Computed values

tetragonal potassium lanthanum molybdenum oxide KLaMoO₄ (space group I4mm, No. 107) | rSCAN | density of states within about 0.2 eV of the Fermi level 0.266 states/eV per atom | spin polarisation near the Fermi level 80.07 % | largest spin moment on one atom 1.429 μB
In4SbBi3 (space group Amm2), +0.8% uniaxial strain along [010] | PBE | density of states within about 0.2 eV of the Fermi level 0.293 states/eV per atom
monoclinic CoNi₃Ge₂Si₂ (space group Pm, No. 6), (010)-plane biaxial strain: +0.8% | PBE | density of states within about 0.2 eV of the Fermi level 0.306 states/eV per atom | energy relative to the unstrained cell 0.399 meV/atom | mean in-plane stress, positive in tension 0.802 GPa
B2 RuAl (space group Pm-3m), at 6 GPa | PBEsol | density of states within about 0.2 eV of the Fermi level 0.761 states/eV per atom | mean Fermi velocity 5.760 10⁵ m/s
monoclinic ordered W₀.₈Mo₀.₂N (space group Cm, No. 8), under uniaxial strain of +2% in the [100] direction | WC | density of states within about 0.2 eV of the Fermi level 0.554 states/eV per atom
cubic intermetallic Al₂PdAu (space group Fm3̄m, No. 225), using the Li₂PdAu cell parameters | r2SCAN+rVV10 | density of states within about 0.2 eV of the Fermi level 0.185 states/eV per atom | shear modulus (Hill average) 67.12 GPa | Young's modulus (Hill average) 185.7 GPa | elastic constant C11 301.7 GPa | elastic constant C12 247.7 GPa | elastic constant C44 121.4 GPa
B32 lithium aluminide | LDA | density of states within about 0.2 eV of the Fermi level 0.192 states/eV per atom | mean Fermi velocity 5.407 10⁵ m/s
trigonal VSnS₂Se₂ (space group P3m1, No. 156), (0001)-plane biaxial strain: +1.5% | PBE+D3(BJ) | density of states within about 0.2 eV of the Fermi level 0.299 states/eV per atom | spin polarisation near the Fermi level 81.00 % | largest spin moment on one atom 1.167 μB | energy relative to the unstrained cell 4.088 meV/atom | mean in-plane stress, positive in tension 2.054 GPa
monoclinic intermetallic PdAg₂Cu₃Sn₂ (space group Pm, No. 6), under uniaxial strain of -0.8% in the [100] direction | TPSS | density of states within about 0.2 eV of the Fermi level 0.315 states/eV per atom
1T-niobium diselenide (space group P3̄m1, No. 164), (0001)-plane biaxial strain: -2% | GFN1-xTB (tight binding) | density of states within about 0.2 eV of the Fermi level 1.155 states/eV per atom | mean Fermi velocity 2.311 10⁵ m/s
orthorhombic intermetallic TaMoIr₃Co₃ (space group Amm2, No. 38), biaxially strained by +1.5% in the (010) plane, cell otherwise fixed | PBE | density of states within about 0.2 eV of the Fermi level 0.753 states/eV per atom
hexagonal SnSeTe (space group P6₃mc, No. 186) | vdW-DF-C09 | density of states within about 0.2 eV of the Fermi level 0.623 states/eV per atom
tetragonal intermetallic Sr₂CdAlBi₄ (space group I4̄m2, No. 119), using the Sr₂CdInBi₄ cell parameters | LDA | density of states within about 0.2 eV of the Fermi level 0.265 states/eV per atom
hexagonal diplatinum silicide (space group P6₃/mmc, No. 194), under 16 GPa pressure | PBEsol | density of states within about 0.2 eV of the Fermi level 0.480 states/eV per atom
MoSi2-type Hf2Cu (space group I4/mmm), +1.6% biaxial strain in the (001) plane | LDA+SOC | density of states within about 0.2 eV of the Fermi level 0.561 states/eV per atom | mean Fermi velocity 3.689 10⁵ m/s
TaS2, sheet, +2% biaxial strain in its plane | PBEsol | density of states within about 0.2 eV of the Fermi level 0.535 states/eV per atom | mean in-plane stress, positive in tension 2.298 N/m